formula, space group, case, functional, remark, valence band maximum below the vacuum level [eV]
(201)-oriented monoclinic Bi3Se4Br surface, No. 12, -, r2SCAN+rVV10, -, 5.61
(100)-oriented normal spinel magnesium thioindate surface, -, -, r2SCAN, -, 6.15
(001)-oriented tetragonal yttrium titanium oxysulfide surface, No. 139, -, r2SCAN, -, 6.95
(100)-oriented B1 potassium hydride surface, -, -, r2SCAN, -, 4.07
(11-2)-oriented monoclinic Sr5Ge2N6 surface, No. 15, -, r2SCAN, -, 2.95
(11-20)-oriented rhombohedral CdInPS surface, No. 160, -, r2SCAN+rVV10, -, 5.78
(211)-oriented cubic perovskite lanthanum aluminium oxide surface, -, -, r2SCAN, -, 6.50
ZnGaON, Pmc21, (010) surface, r2SCAN, -, 4.77
(0001)-oriented trigonal MgBe2As2 surface, No. 164, -, r2SCAN, -, 4.70
(010)-oriented orthorhombic Rb2HfS4 surface, No. 61, -, r2SCAN+rVV10, -, 4.53
Mg4Te3S, R3m, (11-20) surface, r2SCAN+rVV10, -, 5.98
(010)-oriented orthorhombic trilithium vanadate surface, No. 31, -, r2SCAN+rVV10, -, 6.53
BaSb2B2O7, R32, (0001) surface, r2SCAN, -, 5.88
(10-10)-oriented hexagonal Sm3CuSiS7 surface, No. 173, -, r2SCAN+rVV10, 4f levels left out, 5.76
(001)-oriented tetragonal MgHg2CdSe4 surface, No. 121, -, r2SCAN, -, 5.90
(001)-oriented monoclinic SrY2F8 surface, No. 12, -, r2SCAN, -, 8.54